{"compound": "Cu15Sb4BTe20", "space_group": "I-4", "method": "r²SCAN", "remark": "+0.32 eV and +0.28 eV on other faces", "r2SCAN adsorption energy difference (H2O minus NH3) [eV]": 0.88}